Computed values

Task: estimate the DFT-PBEsol result for monoclinic Au2 Cs3 I1 in C2/m (C2/m ordering).
Answer: energy relative to the Immm ordering -1.681 meV atom⁻¹

Q: What does DFT (LDA) give for rhombohedral Ir3 Mn1 O8 in R3̄m ([112̄0] axis strained uniaxially by -1%)?
A: The magnetic moment per atom is 0.21 μB/atom.